First-principles data

Q: What does DD-RSH-CAM give for the B(Se) defect in zinc(II) selenide?
A: The nearest-neighbour distance dNN of B (neighbour: Zn), charge -2 is 2.03 angstrom and the magnitude of the B displacement from its lattice site for defect charge -2 is 0.08 angstrom.